Q: What does RPBE-D3//r2SCAN+rVV10 give for iPrOH adsorbed on bare GaN(10-10) (coverage 1.01 per nm², intact) (remark: not checked against measurements; at best metastable, as a reacted form is lower in r2SCAN+rVV10)?
A: The adsorption energy (negative if bound) is -1.53 eV.

Q: What does PBEsol on HSE06 geometries give for Y on Zr's site next to interstitial H in HfZrO4 in Pc (polar orthorhombic phase, Hf and Zr in alternate (001) planes, charge -1, spin 1/2, about C1 symmetry, nucleus: Zr with 7 O at 2.05 to 2.25 Å, 3.53 Å from the atom with the most spin) (remark: hardly checked against measurements for such a metal; this charge is never the stable one; much of the isotropic part may be the PAW potential's error; the isotropic part is numerically unsure by about 3 MHz; the orbital term is left out, and may be large; the isotropic part lacks core polarization)?
A: The isotropic ⁹¹Zr HFCC is -10.5 MHz.

Task: estimate the PBEsol on r2SCAN geometries result for Ir migration by the vacancy mechanism in Mo in Im-3m (on Mo's site, paired with a vacancy of Mo) (remark: the same calculation in r2SCAN missed its lab check on differences between solutes).
Answer: activation energy of diffusion with equilibrium vacancies 3.59 eV and Q at fixed vacancy concentration 0.61 eV

Q: What does DFT (r2SCAN) give for Cd on Ta's site in Ta2C in P-3m1 (rich limits set by the pure elements or spontaneous vacancies, ignoring other compounds) (remark: not checked against measurements)?
A: The dissolution energy of Cd from bulk Cd (Ta-rich) is 3.72 eV and the dissolution energy of Cd from bulk Cd (C-rich) is 2.63 eV.

Q: What does r2SCAN on HSE06 geometries give for As on Si's site next to Sc on Si's site in 4H-SiC in P63mc (4H polytype, charge +1, spin 1/2, on the hexagonal site of Si and the quasi-cubic site of Si, about Cs symmetry, nucleus: Si with 4 C at 1.87 to 1.89 Å, 4.5 Å from the atom with the most spin, mean of 2 alike) (remark: the isotropic part lacks core polarization)?
A: The isotropic hyperfine interaction with the ²⁹Si nucleus is -6.57 MHz and the silicon-29 dipolar hyperfine coupling constant (A∥ − A_iso)/2 is -2.54 MHz.

Q: What does DFT (r2SCAN) give for Y at the Σ5 (001) twist grain boundary in fcc Cu (one solute atom per 0.64 nm²) (remark: this method missed its lab check)?
A: The min E_seg vs. substitutional solute in bulk Cu (E_seg < 0: segregation favored) is -1.32 eV.

Q: What does DFT (r2SCAN) give for an O atom (bonded to 3 Ga; 1.82 Å from the defect) at an O vacancy (charge +2; the missing O was bonded to 3 Ga; nearest metals Ga at 1.7 Å, Ga at 2.1 Å, Ga at 2.8 Å, Ga at 3.1 Å and Ga at 3.6 Å) in amorphous form of Ga2O3 (remark: such values missed their lab check; a learned potential made the glass; includes a lasting rearrangement of the glass)?
A: The ¹⁷O QCC (C_Q) is 6.73 MHz and the ηQ is 0.38.

Q: What does DFT (r2SCAN) give for an O atom (bonded to 2 In and 1 Ga; to 2 In and 2 Ga without the defect; 2.83 Å from the defect) at interstitial H (charge +1; as a hydroxyl; nearest metals In at 2.5 Å, In at 2.6 Å, In at 2.8 Å, Ga at 2.9 Å and In at 3.0 Å) in amorphous ternary oxide containing indium and gallium in a mole ratio of 2 to 1 (remark: not checked against measurements; a learned potential made the glass; includes a lasting rearrangement of the glass; without the cell's charged background, about 0.2 eV higher per unit of positive charge; with the core hole its sign may differ)?
A: The ΔEB(O 1s, initial state) with respect to the pristine-film O average is -0.17 eV and the initial-state O 1s core-level binding energy shift relative to the same atom in the defect-free structure is -0.49 eV.

Q: What does r2SCAN molecular dynamics give for the recoil ejection of F from the surface of fluorinated m-ZrO2(-111) slab with F coverage of 18.0 nm⁻² (kick along the outward normal to the F atom, which has 2 F-Zr bonds to the surface and lies 0.86 Å below the highest atom, 1.33 nm² cell at 0 K, one trajectory after a recoil of 8.146 eV)?
A: The potential energy gain after 6.07 fs is 1.23 eV, the potential energy gain after 12.95 fs is 3.09 eV, the potential energy gain after 19.68 fs is 4.32 eV, the potential energy gain after 29.31 fs is 5.34 eV, the potential energy gain after 40.81 fs is 5.81 eV and the potential energy gain after 53.88 fs is 6.06 eV.

Task: estimate the r2SCAN+rVV10 result for the band of the antisymmetric C-H stretch of CH3 bonded to Si (the lower in wavenumber of 2 such; 5 modes per cell) at the reacting site after the step SiMe3(NMe2) → SiMe3* + NMe2* on bare hexagonal La2O3(0001) (1.2 nm² cell) (remark: not checked against measurements; the product may have lower forms).
Answer: infrared intensity per cell for polarization perpendicular to the surface 13 km/mol

Q: What does rev-vdW-DF2//r2SCAN+rVV10 give for H-terminated Si(110) (one H per top Si atom) with 2.4 H per nm² replaced by I (1.25 nm² cell) (remark: r2SCAN+rVV10 missed its lab check on level shifts)?
A: The modification-induced vacuum level shift, measured against the potential deep inside the slab is 0.37 eV.

Q: What does r2SCAN+rVV10 give for rock salt Zn0.67Mg0.33O with Ge on 4.17% of the cation sites and compensating vacancies on 4.17% of the cation sites (stress-free, one quasi-random Zn28Mg16Ge2O48 cell)?
A: The average Bader charge of Zn is 1.33 e, the average Bader charge of Mg is 1.75 e, the average Bader charge of Ge is 2.48 e and the average Bader charge of O is -1.46 e.

Task: estimate the optB86b-vdW on r2SCAN geometries result for a Cr_Si center in titanium disilicide in Cmcm (the lowest of the inequivalent sites, rich limits set by the pure elements or spontaneous vacancies, ignoring other compounds) (remark: not checked against measurements).
Answer: dissolution energy of Cr from bulk Cr (Ti-rich) 0.43 eV and dissolution energy of Cr from bulk Cr (Si-rich) 1.28 eV

Task: estimate the harmonic transition-state theory on optB88-vdW//rev-vdW-DF2 result for the reaction cyclo[CH2CH2CH2CHCH2CH2CHCH]* → cod* + H* on Ir(100) (cod: 1,5-cyclooctadiene) (remark: the same calculation in rev-vdW-DF2 missed its lab check on barriers).
Answer: 200 °C forward rate constant, log10(k/s⁻¹) 8.7, 300 °C forward rate constant, log10(k/s⁻¹) 9.5, 400 °C forward rate constant, log10(k/s⁻¹) 10.1 and log10 of the reverse reaction rate per site in s⁻¹ at unit coverages and 300 °C 4.0

Q: What does r2SCAN+rVV10 give for a surface Hf atom (bonded to 6 O, and to Cl of the adsorbate; 2.0 Å below the adsorbate-free surface's top heavy atom; one of 3 alike) beside the adsorbed product of the step O-H* + WCl5 → O-WCl4* + HCl on hydroxylated (-111) surface of monoclinic HfO2 with 2.3 terminal and 2.3 bridging OH groups per nm² (coverage 0.76 per nm²) (remark: the product may have lower forms)?
A: The d_min(Hf–O) is 2.00 angstrom, the length of the longest hafnium–oxygen bond is 2.21 angstrom and the distance from surface Hf to the bonded Cl atom of the adsorbate is 2.73 angstrom.

Q: What does RPBE give for interfacial diffusion of N at the Ru(0001)/TiN(111) coincidence interface with Ti-terminated TiN (matched at 16:13 surface cells, rotated by 13.9°, TiN strained by 0.3% and 0.3%) (remark: the same calculation in r2SCAN missed its lab check; an idealized interface)?
A: The Q along [2-1-10] (formation + migration) is 2.30 eV, the Q along [01-10] (formation + migration) is 2.30 eV, the change in diffusion activation energy from bulk to boundary (direction of lowest activation energy) is 1.42 eV and the segregation-corrected activation energy difference, Qgb + E_seg − Q_bulk (easiest direction) is -1.35 eV.

Q: What does harmonic transition-state theory on r2SCAN+rVV10//rev-vdW-DF2 give for the reaction TiCpCl3* → Ti(cyclo[CCHCHCHCH])Cl3* + H* on Al-terminated γ-TiAl(110) precovered with 7.3 Cl per nm² (1.37 nm² cell) (remark: the same calculation in rev-vdW-DF2 missed its lab check on clean surfaces' barriers; the surface itself rearranges; the energy of spin polarization is rev-vdW-DF2's; the layer rearranges into a lower form than its reference; counts from the reactant's rearranged layer; the top may be too high, as its layer is in a higher form than the reactant's; the search may have missed a lower arrangement of the layer; may include a further rebuilding of the surface; the layer is metastable; the slab's lower magnetic state isn't used; may be too fast, as any rise to the separated fragments isn't counted)?
A: The 200 °C forward rate constant, log10(k/s⁻¹) is 0.3, the 300 °C forward rate constant, log10(k/s⁻¹) is 2.4 and the 400 °C forward rate constant, log10(k/s⁻¹) is 3.9.

Task: estimate the r2SCAN+rVV10//rev-vdW-DF2 result for the reaction SiH4* + F* → SiH3* + HF* on Si-terminated tetragonal MoSi2(112) precovered with 9.7 F per nm² (1.24 nm² cell) (remark: not checked against measurements; the surface itself rearranges; may include a further rebuilding of the surface).
Answer: reaction energy with each species adsorbed separately 0.66 eV

Q: What does G₀W₀@r2SCAN + r2SCAN+rVV10 relaxation energies give for a Li_Al center in ordered AlSb0.5As0.5 in P-4m2 (an ordered alloy) (remark: spin-orbit coupling matters here, and is left out; not converged with the cell's size; not checked against measurements)?
A: The E(−/2−) - E_VBM is 0.87 eV.

Task: estimate the PBEsol ΔSCF on r2SCAN+rVV10 geometries result for a C atom (in C3H8O3V; bonded to H, O and 2 C) of the adsorbed product of the step O-VO(OiPr)2* + H2O → O-VO(OH)(OiPr)* + iPrOH (earlier: VO(OiPr)3 binds at O-H and loses OiPr as iPrOH) on α-cristobalite SiO2(101) with 4.9 Q³ silanols/nm² (coverage 0.61 per nm²) (remark: not checked against measurements; the product may have lower forms).
Answer: core-level C 1s binding-energy shift (relative to C bonded to H, O and 2 C in gaseous VO(OiPr)3) 0.18 eV

Q: What does DFT (r2SCAN) give for an O atom (bonded to 3 Ga; 3.00 Å from the defect) at an O vacancy (charge 0; the missing O was bonded to 3 Ga; nearest metals Ga at 1.5 Å, Ga at 1.6 Å, Ga at 2.2 Å, Ga at 3.1 Å and Zn at 3.5 Å) in amorphous Ga-Zn oxide (Ga:Zn = 5:1) (remark: not checked against measurements; a learned potential made the glass; with the core hole its sign may differ)?
A: The ΔEB(O 1s, initial state) with respect to the pristine-film O average is -0.10 eV and the initial-state O 1s core-level binding energy shift relative to the same atom in the defect-free structure is -0.09 eV.

Task: estimate the hybrid DFT (HSE06) result for Cl_O in amorphous In-Ga-Zn-O (In:Ga:Zn = 1:4:1) (mean over sites) (remark: a learned potential made the glass; not checked against measurements; the sites that gave a value needn't be typical).
Answer: reaction energy for filling the oxygen vacancy with ½Cl2 (charge state 0 → +1, Fermi level at the CBM, negative if favorable) -1.52 eV and reaction energy for filling the oxygen vacancy with ½Cl2 (charge state +2 → +1, Fermi level at the CBM, negative if favorable) -2.05 eV

Q: What does r2SCAN+rVV10 give for Al0.75Sc0.25N (wurtzite), O content 6.25% of anion sites, compensating cation vacancies 2.08% of cation sites ((0001) film at +2% biaxial strain, one quasi-random Al35Sc12N45O3 cell, uniform polarization reversal through the layered hexagonal structure) (remark: not checked against measurements)?
A: The ferroelectric switching barrier is 161.8 meV per formula unit and the end-point energy difference of the switching path (final minus initial) at fixed dopant arrangement is 9.6 meV per formula unit.

Task: estimate the DFT (r2SCAN) result for Co-doped Ir(111)/bcc Ta(110) coincidence interface (substituting on the most open Ir site, one solute atom per 0.77 nm², matched at 6:5 surface cells, rotated by 19.5°, Ta strained by 0.8% and -1.3%) (remark: not checked against measurements; an idealized interface, with no sites tried inside the Ta).
Answer: segregation energy ΔE_seg from a bulk Ir substitutional site (negative if bound) 0.31 eV